First-principles data

1. α-cristobalite SiO2(101) with 4.9 single silanols per nm², band of the bend of OH bonded to Si (mixed with the Si-O stretch of OH bonded to Si; motion of the slab's own bonds; 2 modes per cell) at the reacting site before the step O-H* + SiMe2(NMe2)2 → O-SiMe2(NMe2)* + HNMe2, 1.6 nm² cell: DFT (PBEsol) (remark: not checked against measurements) integrated IR absorption intensity per cell, polarised along the surface normal 30 km/mol
2. NH₂/H-terminated AlN(101̄0) (one NH₂ on each surface Al, one H on each surface N), band of the rock of CH3 bonded to N (mixed with the antisymmetric N-C stretch of CH3 bonded to N; the 3rd highest in wavenumber of 3 such; 6 modes per cell) at the reacting site after the step N-H* + Hf(NMe2)4 → N-Hf(NMe2)3* + HNMe2, lateral cell size 0.9 nm²: DFT (PBEsol) (remark: not checked against measurements; the product may have lower forms) integrated IR absorption intensity per cell, polarised along the surface normal 0.6 km/mol
3. adsorbate-free Si(100) with tilted dimers in a p(2×2) arrangement, band of the bend of CH bonded to two C and Hf (mixed with the C-C stretch of CH bonded to two C and Hf; the 3rd highest in wavenumber of 6 such; one mode per cell) at the reacting site after the step HfCp(NMe2)3 → Hf(C5H5)(NMe2)2* + NMe2*, lateral cell size 1.2 nm²: r²SCAN+rVV10 (remark: not checked against measurements; the product may have lower forms) integrated IR absorption intensity per cell, polarised along the surface normal 0.2 km/mol
4. hydroxylated h-La₂O₃(0001) (10.0 OH nm⁻²), band of the O-H stretch of OH bonded to Hf and La (one mode per cell) at the reacting site after the step O-H* + O-HfCl3* → (O)2HfCl2* + HCl (earlier: HfCl4 binds at O-H and loses Cl as HCl), lateral cell size 1.2 nm²: rev-vdW-DF2 (remark: not checked against measurements; one of several forms of this termination; the product may have lower forms) integrated IR absorption intensity per cell, polarised along the surface normal 16 km/mol
5. bare Ru(0001), band of the antisymmetric Ru-C stretch of CH2 bonded to three Ru (mixed with the twist of CH2 bonded to three Ru; the higher in wavenumber of 2 such; one mode per cell) at the reacting site after the step Me* → CH2* + H* (earlier: Me is adsorbed alone), 1.0 nm² cell: rev-vdW-DF2 (remark: not checked against measurements; the product may have lower forms) integrated IR absorption intensity per cell, polarised along the surface normal 0.0 km/mol
6. adsorbate-free Ge(100) with tilted dimers in a p(2×2) arrangement, band of the antisymmetric C-H stretch of CH3 bonded to N (the higher in wavenumber of 2 such; 6 modes per cell) at the reacting site after the step Hf(NEtMe)4 → Hf(NEtMe)3* + NEtMe*, lateral cell size 1.3 nm²: DFT (PBEsol) (remark: not checked against measurements; another conformer than in r2SCAN+rVV10; the product may have lower forms; rough, from few k-points) infrared band strength per cell, summed over the two in-plane axes 69 km/mol
7. clean (001) surface of Si₀.₅Ge₀.₅, 2×1-reconstructed, band of the antisymmetric deformation of GeH3 bonded to Si (2 modes per cell) at the reacting site after the step GeH4(g) → GeH3* + H* (at the two atoms of one dimer (bare Si and bare Si)), lateral cell size 2.5 nm²: r²SCAN+rVV10 (remark: not checked against measurements; the product may have lower forms) integrated IR absorption intensity per cell, polarised along the surface normal 2.1 km/mol
8. β-phase Si₃N₄ (0001) surface with areal densities of 6.0 NH₂/nm² and 6.0 NH/nm², band of the antisymmetric Si-Cl stretch of Cl bonded to Si (mixed with the symmetric Si-N stretch of NH bonded to two Si; 2 modes per cell) at the reacting site after the step N-H* + SiCl4 → N-SiCl3* + HCl, lateral cell size 1.5 nm²: r²SCAN+rVV10 (remark: not checked against measurements; the product may have lower forms; less sure, as it couples to atoms that were held) integrated IR absorption intensity per cell, polarised along the surface normal 2.5 km/mol
9. amorphous InGaZnO4 with 6.9 OH per nm², band of the bend of OH bonded to Ga (one mode per cell) at the reacting site after the step O-SiH2(NEt2)* + H2O → O-SiH2(OH)* + HNEt2 (earlier: SiH2(NEt2)2 binds at O-H and loses NEt2 as HNEt2), 1.2 nm² cell: r²SCAN+rVV10 (remark: not checked against measurements; one small patch, and a learned potential made the glass; the product may have lower forms) integrated IR absorption intensity per cell, polarised along the surface normal 11 km/mol
10. θ_O = 0.5 ML on W(110), threefold hollow sites, (2×1), band of the skeletal bend at N bonded to two C and two W (mixed with the antisymmetric W-N stretch of N bonded to two C and two W; the lower in wavenumber of 2 such; one mode per cell) at the reacting site after the step SiMe3(NMe2) → SiMe3* + NMe2*, lateral cell size 1.1 nm²: r²SCAN+rVV10 (remark: not checked against measurements; the product may have lower forms) integrated IR absorption intensity per cell, polarised along the surface normal 0.0 km/mol
11. GaAs(110), with one OH on each top Ga and one H on each top As, band of the Ga-O stretch of O bonded to Ga and Si (mixed with the Si-O stretch of O bonded to Ga and Si; one mode per cell) at the reacting site after the step O-H* + SiMe3(NMe2) → O-SiMe3* + HNMe2, 1.4 nm² cell: DFT (PBEsol) (remark: not checked against measurements; the product may have lower forms; rough, from few k-points) infrared band strength per cell, summed over the two in-plane axes 86 km/mol
12. OH-covered monoclinic HfO₂(1̄11) (2.3 terminal OH nm⁻², 2.3 bridging OH nm⁻²), band of the skeletal bend at C bonded to Mo and O (mixed with the skeletal bend at Mo bonded to five C and O; skeletal bend at O bonded to C and Hf; the highest in wavenumber of 4 such; 2 modes per cell) at the reacting site after the step Mo(CO)6 → Mo(CO)5* + CO, lateral cell size 1.3 nm²: r²SCAN+rVV10 (remark: not checked against measurements; the product may have lower forms) integrated IR absorption intensity per cell, polarised along the surface normal 0.8 km/mol